Computed values

Compound, Space group, System, Method, Result
Fe2CoPtB2, Fmm2, "(110) surface, 5.5 Å film", hybrid DFT (HSE06), density of states within about 0.2 eV of the Fermi energy 0.275 states/eV per atom; spin polarization near the Fermi level 0.25 %; maximum spin magnetic moment on a single atom 3.208 Bohr magnetons
BaFe2Si2, I4/mmm, "(100) surface, 8.1 Å film", HSE12, density of states within about 0.2 eV of the Fermi energy 0.238 states/eV per atom; spin polarization near the Fermi level 95.18 %; maximum spin magnetic moment on a single atom 2.919 Bohr magnetons
Mg2La8In, C2/m, "(001) surface, 7.6 Å film", hybrid DFT (HSE06), density of states within about 0.2 eV of the Fermi energy 0.923 states/eV per atom
MgZrSn, -, "film with its surfaces parallel to the (001) planes, about 8 Å thick (on the ordered crystal's own axes), with Pb for the outermost Sn", DFT-PBEsol, density of states within about 0.2 eV of the Fermi energy 0.769 states/eV per atom
AgCu3, P4/nmm, "(101) surface, 8.0 Å film", vdW-DF3-opt2, density of states within about 0.2 eV of the Fermi energy 0.332 states/eV per atom
LiYbCu2P2, P-3m1, -, hybrid DFT (HSE06), density of states within about 0.2 eV of the Fermi energy 0.347 states/eV per atom
nickel monosilicide (NiSi), Pmmn, "(100) surface, 8.8 Å film", DFT (r2SCAN), density of states within about 0.2 eV of the Fermi energy 0.376 states/eV per atom
TaFeRhZn, F-43m, "(110) surface, 10.6 Å film", DFT (r2SCAN), density of states within about 0.2 eV of the Fermi energy 0.546 states/eV per atom; spin polarization near the Fermi level -16.25 %; maximum spin magnetic moment on a single atom 2.580 Bohr magnetons